DFT results

When monoclinic intermetallic PdPt₅ (space group #12) is calculated with PET-OMat-S (machine-learned potential) (remark: without LO-TO splitting), the ω_max(Γ) is 194 1/cm.
We ran DFT-PBEsol on tetragonal strontium gallium oxide Sr₃Ga₂O₆ (space group #139) (remark: without LO-TO splitting) and found that its ω_max(Γ) is 635 1/cm.